Q: What does r2SCAN+rVV10 give for an isolated Ni adatom on Co(0001) under 1.5% biaxial compressive strain (remark: this method missed its lab check on metal adatoms)?
A: The E_ad, free-atom reference (negative for exothermic adsorption) is -3.771 eV.